First-principles data

Compound, Space group, System, Theory, Remark, Vacuum work function [eV]
TaNb3O8, Cmmm, "(010) surface, 10.5 Å film", PBE, -, 3.8
orthorhombic Ti2SiGe(100), "Pmn21, #31", 3.7 Å film, PBEsol, -, 4.3
trigonal Pd2TiTe4Se2, "P3m1, #156", "isolated sheet, 2 layers", PBE, doubtful, 5.3
ZrHfS4, -, "substitutional Ta on the Hf site in a sheet, 25% Ta", PBEsol, -, 5.4
tetragonal CdZnO2(110), "P4/mmm, #123", 4.6 Å film, PBE, -, 4.8
Pd2CaAs2, -, "(100)-oriented film, about 9 Å thick (on the ordered crystal's own axes), with P for the outermost As", WC, -, 3.8
CsCl-type HgLi(110), "Pm-3m, #221", 4.6 Å film, LDA, -, 3.7
trigonal VTa2C3(10-10), "P-3m1, #164", 5.4 Å film, vdW-DF-C09, -, 4.1